First-principles data

When bis(tert-butylimido)bis(dimethylamido)molybdenum adsorbed on a full inhibitor layer of trimethoxy(propyl)silane (bound by Si(nPr)(OMe)3 + H* → SiC5H13O2* + CH4O; 2.8 per nm²), less one molecule per cell, on amorphous SiO2 with 4.1 OH per nm² (1.45 nm² cell) is calculated with ωB97M-V//r2SCAN+rVV10 (remark: not checked against measurements; one patch of a glass that a learned potential made; the slab has a lower form), the molecular adsorption energy (negative if bound) is -1.09 eV.